[r2SCAN meta-GGA] HfSc2Ru3 [P4/mmm]: ρ × λ parallel to the c axis = 8.948 10⁻¹⁶ Ω m²
[r2SCAN meta-GGA] SrPdSb [P63/mmc]: ρ × λ parallel to the c axis = 56.43 10⁻¹⁶ Ω m²
[DFT (PBEsol)] LuPd2Si2 [I4/mmm]: ρ × λ parallel to the c axis = 7.310 10⁻¹⁶ Ω m²
[r2SCAN meta-GGA] BaHf2As2 [I4/mmm]: ρ × λ parallel to the c axis = 17.96 10⁻¹⁶ Ω m²
[DFT (PBEsol)] Hf2ZrInC [P4/mmm], on the lattice of Hf2TiInC: ρ × λ parallel to the c axis = 25.87 10⁻¹⁶ Ω m²
[DFT (PBEsol)] AgAu2InSb2 [P-4m2]: ρ × λ parallel to the c axis = 17.27 10⁻¹⁶ Ω m²
[r2SCAN meta-GGA] LaGe2 [I41/amd], on the lattice of LaSi2: ρ × λ parallel to the c axis = 16.62 10⁻¹⁶ Ω m²
[r2SCAN meta-GGA] ordered ZrW0.5Mo0.5 [P4mm]: ρ × λ parallel to the c axis = 14.48 10⁻¹⁶ Ω m²
[r2SCAN meta-GGA] W5Mo [P4/mmm]: ρ × λ parallel to the c axis = 8.776 10⁻¹⁶ Ω m²
[r2SCAN meta-GGA] SrNi2As2 [P-3m1]: ρ × λ parallel to the c axis = 21.55 10⁻¹⁶ Ω m²
[r2SCAN meta-GGA] Cd4ZnGa [P4/mmm]: ρ × λ parallel to the c axis = 9.425 10⁻¹⁶ Ω m²
[DFT (PBEsol)] PdAuSn4 [P4/mmm]: ρ × λ parallel to the c axis = 10.87 10⁻¹⁶ Ω m²
[r2SCAN meta-GGA] Au3ZnGa2 [P4/mmm]: ρ × λ parallel to the c axis = 12.26 10⁻¹⁶ Ω m²
[DFT (PBEsol)] LaNiZn4 [P-6m2]: ρ × λ parallel to the c axis = 11.07 10⁻¹⁶ Ω m²
[DFT (PBEsol)] CaGa4 [I4/mmm]: ρ × λ parallel to the c axis = 49.37 10⁻¹⁶ Ω m²
[DFT (PBEsol)] CaZn3Al [I4mm], on the lattice of SrZn3Al: ρ × λ parallel to the c axis = 10.69 10⁻¹⁶ Ω m²